Simulation summary

At the PBEsol level, the neutral Ni vacancy (V$_{Ni}$) (next to 3 Cd, 2 Ni and 6 Ti) in hexagonal CdNiTi [P-62m] (vs. pure elements, 27 atoms/cell) shows a formation energy of 1.91 eV.
According to r²SCAN+rVV10, the neutral F vacancy (V$_{F}$) in rhombohedral lanthanum oxyfluoride (vs. pure elements, 24 atoms/cell) has a formation energy of 6.77 eV.
According to PET-OMat-S (machine-learned potential), neutral interstitial P (P$_{i}$) in tetragonal Sn$_{2}$PbZn$_{3}$P$_{6}$ [P-4m2] (vs. pure elements, 24 atoms/cell) has a formation energy of 1.22 eV.
According to LDA, the neutral O vacancy (V$_{O}$) in cubic tungstic oxide (WO$_{3}$) [Pm-3m] (supercell of 32 atoms, under tungsten-rich conditions) (remark: doubtful: it includes the strain energy of another functional's geometry) has a formation energy of 0.50 eV.
At the r2SCAN level, the neutral Si vacancy (V$_{Si}$) in hexagonal ordered Ge$_{0.75}$Si$_{0.25}$ [P-6m2] (supercell of 32 atoms, under germanium-rich conditions) shows a formation energy of 2.81 eV.
At the SevenNet-0+D3(BJ) (machine-learned potential) level, the neutral O vacancy (V$_{O}$) (site 6 of 7) in rhombohedral Zn$_{5}$Mg$_{2}$O$_{7}$ [R3m] (vs. pure elements, 42 atoms/cell) shows a formation energy of 5.00 eV.
At the MACE-MPA-0 (machine-learned potential) level, the neutral vanadium vacancy (Vac$_{V}$) in hexagonal VMoS$_{2}$Se$_{2}$ [P-6m2] (vs. pure elements, 24 atoms/cell) (remark: doubtful: it includes the strain energy of another functional's geometry) shows a formation energy of 3.46 eV.
According to PBE, the neutral Mo vacancy (V$_{Mo}$) in trigonal molybdenum phosphide (MoP) [P3m1] (supercell of 36 atoms, under phosphorus-rich conditions) has a formation energy of 0.81 eV.